Simulation summary

PBEsol run on Pb2SnZnS4 (Pm) finished: atomic volume = 26.9 Å³/atom
PBEsol run on Ti6MgS2 (P-62m) finished: density of states N(E) averaged over approximately E_F ± 0.2 eV = 0.600 states/eV per atom